Within HSE06 at r2SCAN's lattice, the V(B)–Si(B) center in c-boron nitride (q = +1, point group Cs) (remark: the ground state's spin is unsure) is found to have an average Si–N bond length over 4 bonds to the defect Si of 1.684 Å.
Within RPBE at r2SCAN's lattice, the Si(Ga)–Mn(Ga) center in gallium(III) nitride (q = +1, point group Cs) is found to have an average Si–N bond length over 4 bonds to the defect Si of 1.776 Å.